Relaxed structures from a DFT study of these cases:
- bis(cyclopentadienyl)cobalt adsorbed on a full inhibitor layer of bis(dimethylamino)dimethylsilane (bound by SiMe2(NMe2)2 → SiC6H17N2* + ½ H2; 1.9 per nm²) on bare Ru(0001)
- the reaction CoCp2 → Co(C5H5)* + C5H5* (CoCp2 = bis(cyclopentadienyl)cobalt) at a full inhibitor layer of bis(dimethylamino)dimethylsilane (bound by SiMe2(NMe2)2 → SiC6H17N2* + ½ H2; 1.9 per nm²) on bare Ru(0001)
- the reaction CoCp2 → C10H9Co* + H* (by C-H scission; CoCp2 = bis(cyclopentadienyl)cobalt) at a full inhibitor layer of bis(dimethylamino)dimethylsilane (bound by SiMe2(NMe2)2 → SiC6H17N2* + ½ H2; 1.9 per nm²) on bare Ru(0001)
- the reaction [C6H17N2Si]* + CoCp2 → C5H5* + [C6H17N2Si]Co(C5H5)* (CoCp2 = bis(cyclopentadienyl)cobalt) at a full inhibitor layer of bis(dimethylamino)dimethylsilane (bound by SiMe2(NMe2)2 → SiC6H17N2* + ½ H2; 1.9 per nm²) on bare Ru(0001)
- bis(cyclopentadienyl)cobalt adsorbed on a full inhibitor layer of bis(dimethylamino)dimethylsilane (bound by SiMe2(NMe2)2 → SiC6H17N2* + ½ H2; 1.9 per nm²), less one molecule per cell, on bare Ru(0001)
- the reaction CoCp2 → C10H9Co* + H* (by C-H scission; CoCp2 = bis(cyclopentadienyl)cobalt) at a full inhibitor layer of bis(dimethylamino)dimethylsilane (bound by SiMe2(NMe2)2 → SiC6H17N2* + ½ H2; 1.9 per nm²), less one molecule per cell, on bare Ru(0001)

They can include metastable forms and reference structures, such as a clean host or a free molecule. Learned potentials proposed many of the starting structures, and made any amorphous part.

A slab (C18H51N6Ru100Si3), relaxed in r2SCAN+rVV10 with the first 50 atoms held:
178
Lattice="13.485 0 0 -6.7425 11.6784 0 0 0 25" pbc="T T F"
Ru 0 1.557 6
Ru 2.697 1.557 6
Ru 5.394 1.557 6
Ru 8.091 1.557 6
Ru 10.788 1.557 6
Ru -1.349 3.893 6
Ru 1.348 3.893 6
Ru 4.045 3.893 6
Ru 6.742 3.893 6
Ru 9.439 3.893 6
Ru -2.697 6.229 6
Ru 0 6.229 6
Ru 2.697 6.229 6
Ru 5.394 6.229 6
Ru 8.091 6.229 6
Ru -4.046 8.564 6
Ru -1.349 8.564 6
Ru 1.348 8.564 6
Ru 4.045 8.564 6
Ru 6.742 8.564 6
Ru -5.394 10.9 6
Ru -2.697 10.9 6
Ru 0 10.9 6
Ru 2.697 10.9 6
Ru 5.394 10.9 6
Ru 1.348 0.779 8.126
Ru 4.045 0.779 8.126
Ru 6.742 0.779 8.126
Ru 9.439 0.779 8.126
Ru 12.136 0.779 8.126
Ru 0 3.114 8.126
Ru 2.697 3.114 8.126
Ru 5.394 3.114 8.126
Ru 8.091 3.114 8.126
Ru 10.788 3.114 8.126
Ru -1.349 5.45 8.126
Ru 1.348 5.45 8.126
Ru 4.045 5.45 8.126
Ru 6.742 5.45 8.126
Ru 9.439 5.45 8.126
Ru -2.697 7.786 8.126
Ru 0 7.786 8.126
Ru 2.697 7.786 8.126
Ru 5.394 7.786 8.126
Ru 8.091 7.786 8.126
Ru -4.046 10.121 8.126
Ru -1.349 10.121 8.126
Ru 1.348 10.121 8.126
Ru 4.045 10.121 8.126
Ru 6.742 10.121 8.126
Ru 2.698 1.558 10.248
Ru 1.346 3.889 10.248
Ru -4.046 8.565 10.239
Ru -1.351 8.56 10.237
Ru 1.355 8.57 10.246
Ru 6.747 8.569 10.245
Ru -5.396 10.902 10.247
Ru -2.702 10.905 10.244
Ru 0.015 10.89 10.224
Ru 2.693 10.891 10.243
Ru 5.391 10.905 10.248
Ru -0.009 1.56 10.265
Ru 5.4 1.563 10.268
Ru 8.087 1.554 10.257
Ru 10.8 1.562 10.255
Ru -1.348 3.882 10.254
Ru 4.06 3.891 10.271
Ru 6.731 3.91 10.279
Ru 9.444 3.89 10.258
Ru -2.7 6.227 10.254
Ru -0.004 6.224 10.25
Ru 2.704 6.223 10.256
Ru 5.399 6.219 10.255
Ru 8.086 6.23 10.26
Ru 4.041 8.57 10.253
Ru 6.753 0.732 12.305
Ru 1.386 0.75 12.281
Ru 3.999 0.784 12.286
Ru 9.427 0.777 12.273
Ru 2.704 3.082 12.277
Ru 8.098 3.118 12.278
Ru -1.366 5.489 12.281
Ru 1.344 5.48 12.271
Ru 9.45 5.477 12.287
Ru -0.005 7.743 12.281
Ru -2.703 7.775 12.294
Ru 2.674 7.81 12.292
Ru 5.381 7.826 12.278
Ru 8.144 7.831 12.28
Ru -4.063 10.131 12.299
Ru -1.356 10.107 12.287
Ru 4.014 10.085 12.281
Ru 6.757 10.114 12.283
Ru 12.133 0.741 12.372
Ru 0.021 3.126 12.371
Ru 5.405 3.101 12.4
Ru 10.752 3.136 12.365
Ru 4.009 5.457 12.351
Ru 6.767 5.519 12.39
Ru 1.322 10.101 12.4
H -1.09 10.25 14.088
C 0.03 10.613 14.06
H 6.674 0.035 14.294
H 7.777 3.341 14.427
H 5.302 7.549 14.416
H 9.827 0.69 14.51
C 10.587 3.239 14.523
C 3.788 5.465 14.502
N 11.972 0.636 14.617
N 0.031 3.2 14.647
H 7.023 8.01 14.633
H 2.107 3.192 14.734
N 5.696 3.151 14.705
H 0.829 5.158 14.738
N 6.689 5.922 14.682
H 3.802 10.746 14.667
H 2.965 4.834 14.843
H -0.934 5.102 14.752
H 4.892 1.219 14.95
H 1.407 1.599 14.897
H 7.237 1.715 14.879
H 9.673 2.777 14.903
H 10.587 4.278 14.866
H 3.565 6.469 14.881
C 6.242 7.31 14.947
H 6.001 10.38 14.862
C 10.637 0.115 14.985
H 8.659 6.581 14.996
H -0.278 7.583 14.983
H -6.265 11.638 14.985
C 7.072 2.777 15.056
C -0.034 4.602 15.121
H 1.472 7.695 15.113
Si 12.028 2.349 15.172
C 1.277 2.641 15.185
Si 5.347 4.844 15.201
H 8.459 4.853 15.229
H -2.538 10.739 15.213
C 6.195 11.388 15.249
H 3.768 2.522 15.313
C 4.802 2.206 15.409
C 7.986 5.813 15.391
C 0.538 7.982 15.602
Si 0.298 9.823 15.755
H 6.046 7.473 16.018
H 10.487 0.155 16.068
H 7.308 2.996 16.108
H -0.013 4.651 16.219
H -3.042 9.363 16.188
C -2.494 10.32 16.218
H 1.332 2.747 16.278
H 6.075 11.377 16.341
H 5.064 2.132 16.473
H 7.854 5.975 16.469
H 0.482 7.498 16.584
H 2.866 8.797 16.557
N -1.134 10.165 16.695
N 1.599 10.467 16.704
H -3.051 10.996 16.883
H 7.273 0.539 17.129
C 12.118 2.277 17.056
C 5.357 4.838 17.089
C 2.659 9.63 17.228
H 3.589 10.201 17.342
H 9.02 0.663 17.417
H -0.464 1.804 17.45
H 11.261 1.732 17.461
H -1.419 3.287 17.468
H 4.462 4.33 17.457
H 6.224 4.356 17.546
H 5.313 5.862 17.47
C 1.407 11.673 17.482
C -1.127 9.671 18.061
H -1.669 8.717 18.156
H 2.413 9.219 18.222
H -0.106 9.511 18.412
H 1.25 11.453 18.55
H -1.608 10.389 18.738

A slab (C18H51N6Ru100Si3), relaxed in r2SCAN+rVV10 with the first 50 atoms held:
178
Lattice="13.485 0 0 -6.7425 11.6784 0 0 0 25" pbc="T T F"
Ru 0 1.557 6
Ru 2.697 1.557 6
Ru 5.394 1.557 6
Ru 8.091 1.557 6
Ru 10.788 1.557 6
Ru -1.349 3.893 6
Ru 1.348 3.893 6
Ru 4.045 3.893 6
Ru 6.742 3.893 6
Ru 9.439 3.893 6
Ru -2.697 6.229 6
Ru 0 6.229 6
Ru 2.697 6.229 6
Ru 5.394 6.229 6
Ru 8.091 6.229 6
Ru -4.046 8.564 6
Ru -1.349 8.564 6
Ru 1.348 8.564 6
Ru 4.045 8.564 6
Ru 6.742 8.564 6
Ru -5.394 10.9 6
Ru -2.697 10.9 6
Ru 0 10.9 6
Ru 2.697 10.9 6
Ru 5.394 10.9 6
Ru 1.348 0.779 8.126
Ru 4.045 0.779 8.126
Ru 6.742 0.779 8.126
Ru 9.439 0.779 8.126
Ru 12.136 0.779 8.126
Ru 0 3.114 8.126
Ru 2.697 3.114 8.126
Ru 5.394 3.114 8.126
Ru 8.091 3.114 8.126
Ru 10.788 3.114 8.126
Ru -1.349 5.45 8.126
Ru 1.348 5.45 8.126
Ru 4.045 5.45 8.126
Ru 6.742 5.45 8.126
Ru 9.439 5.45 8.126
Ru -2.697 7.786 8.126
Ru 0 7.786 8.126
Ru 2.697 7.786 8.126
Ru 5.394 7.786 8.126
Ru 8.091 7.786 8.126
Ru -4.046 10.121 8.126
Ru -1.349 10.121 8.126
Ru 1.348 10.121 8.126
Ru 4.045 10.121 8.126
Ru 6.742 10.121 8.126
Ru 2.69 1.56 10.245
Ru 5.396 1.56 10.244
Ru 8.087 1.56 10.237
Ru 10.802 1.56 10.25
Ru 2.701 6.226 10.249
Ru 5.398 6.222 10.243
Ru -4.026 8.556 10.231
Ru -1.349 8.561 10.245
Ru 1.347 8.562 10.243
Ru -5.394 10.907 10.244
Ru 0.005 10.906 10.243
Ru 2.697 10.897 10.243
Ru 5.397 10.902 10.247
Ru -0.009 1.562 10.275
Ru -1.339 3.884 10.26
Ru 1.341 3.888 10.255
Ru 4.059 3.894 10.254
Ru 6.734 3.903 10.279
Ru 9.447 3.893 10.255
Ru -2.693 6.232 10.251
Ru -0.008 6.231 10.257
Ru 8.087 6.23 10.282
Ru 4.043 8.566 10.254
Ru 6.752 8.565 10.26
Ru -2.695 10.904 10.259
Ru 1.382 0.767 12.285
Ru 4.028 0.778 12.282
Ru 6.767 0.753 12.274
Ru 9.401 0.757 12.26
Ru 2.694 3.081 12.266
Ru 8.105 3.126 12.276
Ru 10.753 3.119 12.343
Ru 3.996 5.445 12.315
Ru 9.44 5.444 12.29
Ru -1.365 5.495 12.293
Ru 1.33 5.488 12.277
Ru 0.004 7.774 12.296
Ru 2.66 7.81 12.29
Ru 5.379 7.812 12.288
Ru 8.137 7.815 12.313
Ru -4.037 10.138 12.323
Ru -1.307 10.144 12.292
Ru 1.36 10.116 12.293
Ru 4.029 10.085 12.281
Ru 6.727 10.116 12.277
Ru 12.122 0.726 12.381
Ru 0.02 3.112 12.405
Ru 5.399 3.07 12.374
Ru 6.732 5.483 12.392
Ru -2.678 7.798 12.404
C -3.737 8.636 14.085
H -3.928 9.779 14.191
H 8.712 8.214 14.275
C 3.582 5.25 14.416
H 5.05 7.376 14.401
H -1.628 10.432 14.439
C 10.442 3.062 14.468
N 11.992 0.539 14.647
N 5.502 2.972 14.646
H 7.611 3.003 14.604
H 2.782 4.524 14.59
H 9.858 0.371 14.731
H 4.617 1.066 14.749
N -0.083 3.134 14.748
H -1.105 4.996 14.728
N 6.447 5.773 14.691
H 3.991 10.514 14.687
H 6.895 1.402 14.796
H 9.557 2.487 14.76
H 6.739 7.867 14.755
H 6.246 10.377 14.816
H 0.579 0.091 14.867
H 1.532 1.769 14.859
H 3.491 2.405 14.944
H 10.319 4.063 14.892
H 0.645 5.116 14.887
H 3.242 6.191 14.865
H 0.053 9.991 14.867
H 8.424 6.334 15.027
C 5.959 7.142 14.987
C 6.803 2.455 15.092
C 4.011 11.537 15.093
C 4.484 2.058 15.201
Si 11.901 2.253 15.18
C -0.229 4.538 15.196
Si 5.131 4.654 15.158
C 6.352 11.404 15.196
H 8.129 4.638 15.346
H -2.851 5.994 15.282
C -0.952 10.171 15.277
C 1.094 2.576 15.447
C 7.705 5.631 15.442
H 1.84 3.36 15.561
Si -3.021 8.34 15.813
H -0.9 11.077 15.906
H 5.691 7.257 16.048
N -1.455 9.039 15.999
H -3.926 10.952 15.96
H 6.92 2.528 16.184
C -2.863 6.53 16.233
H 3.98 11.471 16.19
H 4.584 1.965 16.292
H -0.327 4.605 16.289
H 6.311 11.371 16.294
H 0.847 2.216 16.454
H 7.556 5.862 16.506
H -1.908 6.339 16.723
H 9.833 6.112 16.854
H 0.343 8.443 16.926
N -4.162 9.086 16.919
C 5.097 4.615 17.045
C -4.122 10.538 16.954
C 11.801 2.206 17.068
C -0.671 8.776 17.188
H -5.081 10.944 17.297
H 10.801 1.868 17.352
H 4.2 4.091 17.384
H -1.569 3.21 17.483
H 5.96 4.127 17.505
H 5.038 5.627 17.452
H 12.52 1.555 17.572
H -3.34 10.919 17.634
H -1.131 8.003 17.806
H -0.574 9.678 17.811
H 8.944 7.461 18.196
C -4.495 8.549 18.222
H 8.006 8.915 18.545
H -3.771 8.839 19.003

A slab (C28CoH61N6Ru100Si3, net moment 1.9 μB), relaxed in r2SCAN+rVV10 with the first 50 atoms held:
199
Lattice="13.485 0 0 -6.7425 11.6784 0 0 0 30" pbc="T T F"
Ru 0 1.557 6
Ru 2.697 1.557 6
Ru 5.394 1.557 6
Ru 8.091 1.557 6
Ru 10.788 1.557 6
Ru -1.349 3.893 6
Ru 1.348 3.893 6
Ru 4.045 3.893 6
Ru 6.742 3.893 6
Ru 9.439 3.893 6
Ru -2.697 6.229 6
Ru 0 6.229 6
Ru 2.697 6.229 6
Ru 5.394 6.229 6
Ru 8.091 6.229 6
Ru -4.046 8.564 6
Ru -1.349 8.564 6
Ru 1.348 8.564 6
Ru 4.045 8.564 6
Ru 6.742 8.564 6
Ru -5.394 10.9 6
Ru -2.697 10.9 6
Ru 0 10.9 6
Ru 2.697 10.9 6
Ru 5.394 10.9 6
Ru 1.348 0.779 8.126
Ru 4.045 0.779 8.126
Ru 6.742 0.779 8.126
Ru 9.439 0.779 8.126
Ru 12.136 0.779 8.126
Ru 0 3.114 8.126
Ru 2.697 3.114 8.126
Ru 5.394 3.114 8.126
Ru 8.091 3.114 8.126
Ru 10.788 3.114 8.126
Ru -1.349 5.45 8.126
Ru 1.348 5.45 8.126
Ru 4.045 5.45 8.126
Ru 6.742 5.45 8.126
Ru 9.439 5.45 8.126
Ru -2.697 7.786 8.126
Ru 0 7.786 8.126
Ru 2.697 7.786 8.126
Ru 5.394 7.786 8.126
Ru 8.091 7.786 8.126
Ru -4.046 10.121 8.126
Ru -1.349 10.121 8.126
Ru 1.348 10.121 8.126
Ru 4.045 10.121 8.126
Ru 6.742 10.121 8.126
Ru 8.085 1.558 10.229
Ru 9.446 3.892 10.24
Ru -2.696 6.223 10.246
Ru 0.007 6.22 10.243
Ru 8.084 6.228 10.249
Ru -4.054 8.567 10.24
Ru -1.363 8.573 10.235
Ru 1.358 8.566 10.225
Ru 6.743 8.568 10.247
Ru -5.389 10.892 10.246
Ru -0.011 10.909 10.241
Ru 2.692 10.897 10.237
Ru -0.006 1.563 10.277
Ru 2.697 1.561 10.251
Ru 5.388 1.567 10.269
Ru 10.804 1.567 10.254
Ru -1.345 3.881 10.257
Ru 1.35 3.888 10.276
Ru 4.056 3.9 10.277
Ru 6.73 3.902 10.269
Ru 2.704 6.224 10.263
Ru 5.387 6.219 10.259
Ru 4.037 8.558 10.257
Ru -2.719 10.893 10.263
Ru 5.398 10.906 10.254
Ru 4.044 0.743 12.298
Ru 1.362 0.79 12.275
Ru 6.772 0.795 12.273
Ru 9.406 0.783 12.253
Ru 2.678 3.111 12.289
Ru 8.102 3.108 12.258
Ru 10.736 3.118 12.343
Ru 1.359 5.431 12.278
Ru -1.373 5.464 12.282
Ru 9.451 5.473 12.274
Ru -2.723 7.765 12.276
Ru -0.038 7.771 12.27
Ru 5.39 7.82 12.274
Ru 8.116 7.83 12.269
Ru -1.356 10.137 12.289
Ru 4.073 10.105 12.262
Ru 6.749 10.092 12.285
Ru 1.351 10.159 12.334
Ru 12.139 0.74 12.362
Ru 0.013 3.125 12.404
Ru 5.417 3.1 12.379
Ru 4.042 5.453 12.41
Ru 6.769 5.497 12.36
Ru 2.676 7.821 12.393
Ru -4.027 10.126 12.423
C 0.151 9.352 14.325
H -2.373 11.36 14.299
C 1.511 7.463 14.39
C 0.124 7.902 14.371
C 1.514 9.809 14.45
C -3.382 10.878 14.389
C 10.411 2.996 14.47
H 8.963 5.833 14.523
C 2.374 8.609 14.473
H 2.661 0.011 14.634
N 12.081 0.556 14.619
H 3.403 2.954 14.625
H -1.389 5.008 14.555
N 6.852 5.749 14.609
H 5.638 7.505 14.603
H 4.171 10.491 14.595
H 9.976 0.321 14.685
H 6.439 1.156 14.739
N 5.503 3.038 14.653
N -0.19 3.251 14.734
C 3.997 5.498 14.711
H 7.367 7.81 14.65
H -0.693 9.952 14.661
H 6.471 10.461 14.734
H 9.524 2.422 14.758
H 7.548 2.522 14.799
H 3.038 4.956 14.763
H 1.79 6.507 14.812
H 3.879 6.59 14.789
H 0.682 0.257 14.881
H 10.294 3.995 14.894
H 0.342 5.271 14.878
H -0.659 7.356 14.878
H -2.618 7.662 14.95
H 4.194 1.429 14.98
H 1.498 2.016 15.003
C 6.584 7.144 15.026
H 3.312 8.585 15.015
H 1.748 10.714 14.993
C 4.136 11.497 15.039
C 6.58 2.167 15.149
H 8.296 4.285 15.06
C -0.513 4.643 15.114
C 8.172 5.359 15.126
Si 11.892 2.243 15.186
C 4.228 2.498 15.168
H -4.335 7.795 15.15
C 6.48 11.477 15.159
Si 5.55 4.721 15.266
H 1.728 3.715 15.442
C 1.03 2.88 15.471
C -3.394 7.994 15.649
Si -3.284 9.817 15.938
H 6.532 7.231 16.122
H 4.095 11.381 16.132
H 6.579 2.103 16.243
H 4.101 2.677 16.247
H -0.722 4.739 16.19
H 8.306 5.678 16.167
H 6.419 11.386 16.249
H 0.825 2.669 16.528
Co 3.289 5.86 16.604
H -3.338 7.383 16.553
H 4.912 0.461 16.688
H 2.519 0.657 16.801
N -1.785 10.047 16.794
H -0.207 11.44 16.802
N -4.668 10.282 16.911
C 11.827 2.158 17.07
C 6.036 4.517 17.08
H 0.535 6.617 17.143
H 0.039 9.046 17.109
C -1.25 11.339 17.143
H 7.038 4.089 17.176
H -1.389 8.012 17.159
H 10.848 1.777 17.375
H 8.169 8.342 17.39
C -1.013 8.996 17.424
H 12.583 1.52 17.534
H -1.562 3.152 17.513
H 2.443 8.473 17.469
C -4.612 11.602 17.511
H 5.345 3.869 17.618
H 6.031 5.477 17.601
C 1.491 6.46 17.616
H 1.128 0.256 17.814
C 2.5 7.444 17.797
C -5.253 9.333 17.839
H 7.212 9.644 18.104
H 1.434 4.303 18.22
C 1.971 5.239 18.175
H -1.25 11.502 18.232
H -3.976 11.633 18.411
C 3.599 6.844 18.473
H -1.029 9.081 18.521
C 3.264 5.477 18.709
H 4.502 7.346 18.789
H -4.686 9.244 18.781
H 3.876 4.753 19.226

A slab (C28CoH61N6Ru100Si3, net moment 1.8 μB), relaxed in r2SCAN+rVV10 with the first 50 atoms held:
199
Lattice="13.485 0 0 -6.7425 11.6784 0 0 0 30" pbc="T T F"
Ru 0 1.557 6
Ru 2.697 1.557 6
Ru 5.394 1.557 6
Ru 8.091 1.557 6
Ru 10.788 1.557 6
Ru -1.349 3.893 6
Ru 1.348 3.893 6
Ru 4.045 3.893 6
Ru 6.742 3.893 6
Ru 9.439 3.893 6
Ru -2.697 6.229 6
Ru 0 6.229 6
Ru 2.697 6.229 6
Ru 5.394 6.229 6
Ru 8.091 6.229 6
Ru -4.046 8.564 6
Ru -1.349 8.564 6
Ru 1.348 8.564 6
Ru 4.045 8.564 6
Ru 6.742 8.564 6
Ru -5.394 10.9 6
Ru -2.697 10.9 6
Ru 0 10.9 6
Ru 2.697 10.9 6
Ru 5.394 10.9 6
Ru 1.348 0.779 8.126
Ru 4.045 0.779 8.126
Ru 6.742 0.779 8.126
Ru 9.439 0.779 8.126
Ru 12.136 0.779 8.126
Ru 0 3.114 8.126
Ru 2.697 3.114 8.126
Ru 5.394 3.114 8.126
Ru 8.091 3.114 8.126
Ru 10.788 3.114 8.126
Ru -1.349 5.45 8.126
Ru 1.348 5.45 8.126
Ru 4.045 5.45 8.126
Ru 6.742 5.45 8.126
Ru 9.439 5.45 8.126
Ru -2.697 7.786 8.126
Ru 0 7.786 8.126
Ru 2.697 7.786 8.126
Ru 5.394 7.786 8.126
Ru 8.091 7.786 8.126
Ru -4.046 10.121 8.126
Ru -1.349 10.121 8.126
Ru 1.348 10.121 8.126
Ru 4.045 10.121 8.126
Ru 6.742 10.121 8.126
Ru 2.691 1.563 10.238
Ru 5.393 1.564 10.246
Ru 8.091 1.563 10.227
Ru 10.801 1.564 10.249
Ru 9.446 3.894 10.245
Ru -2.695 6.231 10.247
Ru 0.002 6.224 10.242
Ru -4.027 8.555 10.241
Ru -1.365 8.569 10.238
Ru 1.359 8.564 10.227
Ru -5.394 10.906 10.249
Ru -0.01 10.903 10.245
Ru 2.695 10.895 10.23
Ru -0.006 1.559 10.271
Ru -1.342 3.879 10.259
Ru 1.35 3.889 10.268
Ru 4.058 3.898 10.273
Ru 6.736 3.903 10.267
Ru 2.706 6.224 10.267
Ru 5.383 6.218 10.26
Ru 8.083 6.231 10.27
Ru 4.041 8.552 10.259
Ru 6.744 8.562 10.258
Ru -2.702 10.907 10.265
Ru 5.398 10.902 10.254
Ru 9.407 0.787 12.249
Ru 1.383 0.769 12.284
Ru 4.032 0.763 12.279
Ru 6.753 0.785 12.269
Ru 2.683 3.099 12.275
Ru 8.111 3.116 12.261
Ru 10.75 3.133 12.339
Ru 1.35 5.437 12.272
Ru 9.444 5.447 12.277
Ru -1.367 5.473 12.275
Ru -0.041 7.772 12.271
Ru 5.386 7.812 12.289
Ru 8.113 7.824 12.298
Ru -4.035 10.132 12.332
Ru 4.07 10.096 12.259
Ru 6.719 10.112 12.281
Ru -1.355 10.173 12.304
Ru 1.355 10.156 12.315
Ru 12.123 0.746 12.359
Ru 0.026 3.101 12.384
Ru 5.425 3.071 12.359
Ru 4.031 5.424 12.408
Ru 6.749 5.477 12.373
Ru -2.735 7.808 12.398
Ru 2.667 7.813 12.411
H 8.628 8.188 14.232
C -3.798 8.588 14.153
H -3.956 9.727 14.231
C 0.122 9.337 14.284
C 1.548 7.504 14.425
C 0.144 7.892 14.369
C 1.464 9.851 14.432
C 10.495 3.188 14.468
H 5.44 7.39 14.521
C 2.361 8.681 14.496
H 9.816 0.585 14.583
N 11.941 0.629 14.625
H 6.605 1.049 14.598
H 4.299 1.166 14.641
N 5.536 2.863 14.614
H -0.977 4.998 14.579
N 6.716 5.674 14.639
H 8.797 5.986 14.633
H -0.769 9.909 14.553
H 3.883 10.681 14.611
H 3.445 2.705 14.664
N -0.046 3.111 14.711
H 2.956 4.728 14.742
C 3.91 5.279 14.7
H 1.563 1.736 14.813
H 7.613 2.487 14.818
H 9.578 2.694 14.805
H 10.457 4.209 14.85
H 0.773 5.035 14.841
H 3.778 6.369 14.816
H 6.079 10.425 14.827
H 0.484 0.08 14.902
H 1.854 6.575 14.883
H -0.636 7.335 14.864
C 10.658 0.022 15.007
H 7.115 7.718 14.997
H 3.313 8.695 15.013
H 1.651 10.772 14.966
C 6.658 2.039 15.086
C 4.309 2.182 15.058
H 8.305 4.362 15.105
C -0.149 4.522 15.113
C 6.294 7.02 15.108
Si 11.913 2.323 15.182
C 8.051 5.413 15.199
H -2.413 6.131 15.172
C 6.233 11.444 15.21
Si 5.485 4.536 15.258
C 1.115 2.528 15.417
H 1.855 3.31 15.588
H -3.149 11.023 15.606
H -5.557 9.823 15.809
Si -3.257 8.243 15.95
H -1.483 11.376 16.065
H 3.802 11.648 16.101
H 6.608 1.881 16.172
H 4.245 2.117 16.156
H -0.301 4.636 16.193
H 8.104 5.72 16.248
C -2.553 6.535 16.176
H 6.001 7.004 16.168
H 6.16 11.422 16.306
H 0.846 2.135 16.405
C -2.387 10.829 16.364
N -2.106 9.417 16.485
Co 3.237 5.631 16.6
H -3.235 5.869 16.704
H -1.595 6.504 16.693
C 7.904 9.427 16.823
N -4.71 8.281 16.923
C 11.826 2.287 17.068
H 6.981 3.872 17.145
C 5.974 4.291 17.067
H 0.57 6.616 17.088
H 6.865 9.153 17.054
H -0.081 9.568 17.055
H -2.728 11.267 17.317
H 10.819 1.982 17.366
C -1.04 9.184 17.436
H -1.514 3.293 17.471
H 2.605 8.3 17.503
H -5.298 10.241 17.512
H 12.531 1.626 17.577
H 5.289 3.611 17.574
H 5.96 5.227 17.626
C 1.49 6.371 17.593
H -0.91 8.126 17.647
C 2.573 7.265 17.814
H 1.244 4.211 18.144
C 1.855 5.102 18.134
C 8.801 7.772 18.281
H 9.461 6.909 18.369
H -1.243 9.688 18.392
C 3.604 6.562 18.495
H 7.794 7.457 18.587
C 3.155 5.221 18.693
H 4.541 6.98 18.834
H -4.345 8.528 19.007
H 3.698 4.438 19.201
